Calculated properties

zirconium aluminum carbide (ZrAl4C4) in P-3m1 by r2SCAN -> colour CIELAB (L*) 58, colour CIELAB (a*) 13, colour CIELAB (b*) 7, colour CIELAB (C*) 15
Zr6C2O in Pnnm by r2SCAN -> colour CIELAB (L*) 71, colour CIELAB (a*) 3, colour CIELAB (b*) 2, colour CIELAB (C*) 4
nickel tin phosphide (Ni5SnP) in P4/mmm by r2SCAN -> colour CIELAB (L*) 80, colour CIELAB (a*) 0.00, colour CIELAB (b*) 8, colour CIELAB (C*) 8
intermetallic AgAl in P4/nmm by r2SCAN -> colour CIELAB (L*) 86, colour CIELAB (a*) 2, colour CIELAB (b*) -2, colour CIELAB (C*) 3
intermetallic Fe3Zn in Cmmm by r2SCAN -> colour CIELAB (L*) 81, colour CIELAB (a*) 0.00, colour CIELAB (b*) 7, colour CIELAB (C*) 7
HfNiP in P63/mmc by r2SCAN -> colour CIELAB (L*) 71, colour CIELAB (a*) -1, colour CIELAB (b*) 3, colour CIELAB (C*) 3
NbPt9Cu2 in P4/mmm by r2SCAN -> colour CIELAB (L*) 86, colour CIELAB (a*) -1, colour CIELAB (b*) 4, colour CIELAB (C*) 4
Zr2RuAl3 in P63/mmc by r2SCAN -> colour CIELAB (L*) 78, colour CIELAB (a*) 1, colour CIELAB (b*) 3, colour CIELAB (C*) 3
intermetallic CaPtInSn in Cmc21 by r2SCAN -> colour CIELAB (L*) 76, colour CIELAB (a*) 3, colour CIELAB (b*) -4, colour CIELAB (C*) 5
Y3HfPd12 in P4/mmm by r2SCAN -> colour CIELAB (L*) 78, colour CIELAB (a*) -1, colour CIELAB (b*) -6, colour CIELAB (C*) 6
YV2Ir2 in I4/mmm by r2SCAN -> colour CIELAB (L*) 77, colour CIELAB (a*) -3, colour CIELAB (b*) 10, colour CIELAB (C*) 11
RhBiP in P21/c by r2SCAN -> colour CIELAB (L*) 78, colour CIELAB (a*) -1, colour CIELAB (b*) -1, colour CIELAB (C*) 2